Calculated properties

Compound  Space group  Functional  Remark  Surface energy [J/m²]
Na2BiNi2V3O12(100) surface  I4_1/acd  r2SCAN+U  may be polar  1.19
Mo5Ru(02-21) surface  P-3m1  r2SCAN+rVV10  -  3.33
Sr5CaPb2O8(001) surface  I-42m  r²SCAN  -  0.52
Fe5CoB2(111) surface  Amm2  r²SCAN  -  2.55